DFT results

## In-Ga-Zn oxide (amorphous, 1:3:6 metal atomic ratio), Ga atom (neighbours O at 1.85, 1.87 and 1.88 Å; H at 1.64 Å; nearest metal Zn at 3.07 Å; 1.64 Å from the defect) at an O vacancy holding one H (charge +1; as H on metal; the missing O was bonded to 1 Ga and 3 Zn; nearest metals Ga at 1.8 Å, Zn at 2.0 Å, Zn at 2.3 Å, Zn at 2.8 Å and Ga at 3.4 Å)
r²SCAN ΔSCF results
remark: not checked against measurements; a learned potential made the glass; without the cell's charged background, about 0.2 eV higher per unit of positive charge
Ga 2p core-level shift (CLS) from the mean Ga binding energy in the pristine film: 0.23 eV

## In-Ga-Zn oxide (amorphous, 4:1:1 metal atomic ratio), 11 O atoms (those within 4 Å of the defect) at an O vacancy (charge +2; the missing O was bonded to 2 In and 1 Ga; nearest metals In at 2.5 Å, Ga at 2.6 Å, In at 2.6 Å, In at 3.2 Å and In at 3.5 Å)
r²SCAN results
remark: not checked against measurements; a learned potential made the glass; without the cell's charged background, about 0.2 eV higher per unit of positive charge
mean initial-state chemical shift in O 1s binding energy with respect to the same sites in the defect-free host: 0.14 eV